First-principles data

PBEsol+D3 run on SrCaBi2O6 [R3] (remark: doubtful: the cell and its end members may not have kept one structure) finished: energy of mixing from SrBiO3 and CaBiO3 in the R-3 structure = 3.084 meV/atom
HISS+SOC run on Br3KSr [Cmcm, #63], (110) surface, film thickness 12.6 Å (remark: doubtful: it includes the strain energy of another functional's geometry) finished: surface energy = 0.27 J/m²